First-principles data

r2SCAN predicts that an O atom (bonded to 1 In and 2 Ga; 3.01 Å from the defect) at an O vacancy (charge 0; the missing O was bonded to 1 In and 2 Ga; nearest metals Ga at 1.6 Å, Ga at 1.8 Å, In at 2.2 Å, Ga at 3.2 Å and Ga at 3.5 Å) in amorphous ternary oxide containing indium and gallium in a mole ratio of 1 to 2 (remark: such values missed their lab check; a learned potential made the glass) has a ¹⁷O quadrupolar coupling constant C_Q of 4.07 MHz and an asymmetry parameter η of the electric field gradient tensor of 0.33.